Simulation summary

Calculations on TaIrPtAl (R3m) with DFT (PBEsol) (remark: doubtful) yield a density of states within about 0.4 eV of the Fermi level of 0.841 states/eV per atom.